DFT results

Task: estimate the DFT (PBE) result for a free-standing 2D crystal of BiSb<sub>3</sub>S<sub>6</sub>.
Answer: enthalpy of formation -0.25 eV per atom

Task: estimate the DFT (PBE) result for Sn<sub>2</sub>Hg<sub>4</sub>Se<sub>3</sub>Te<sub>3</sub> (space group No. 8).
Answer: enthalpy of formation -0.28 eV per atom

As measured, TiAl3 (I4/mmm) has a formation enthalpy of -146.4 kJ/mol (DO22, 298 K).
Q: What does PET-OMat-S (machine-learned potential) give for D022 titanium trialuminide?
A: The enthalpy of formation is -0.39 eV per atom.

Q: What does DFT (PBE) give for ScRuFe<sub>2</sub>O<sub>6</sub> (space group No. 146)?
A: The enthalpy of formation is -1.68 eV per atom.

Task: estimate the SCAN result for Mo<sub>4</sub>AlSe<sub>8</sub> (space group No. 160) (remark: doubtful: it includes the strain energy of another functional's geometry).
Answer: enthalpy of formation -0.69 eV per atom

Task: estimate the SevenNet-0 (machine-learned potential) result for Sc2TiAlO6 (space group Fm-3m).
Answer: enthalpy of formation -2.86 eV per atom

Measurements on AlYO3 (perovskite, Pnma) find a formation enthalpy of -1813.4 kJ/mol (298 K).
Q: What does PBE+D3(BJ) give for AlYO3 (space group P3m1)?
A: The enthalpy of formation is -3.09 eV per atom.

Q: What does vdW-DF-cx give for WVO<sub>4</sub> (space group No. 14) (ferromagnetic) (remark: doubtful)?
A: The enthalpy of formation is -2.43 eV per atom.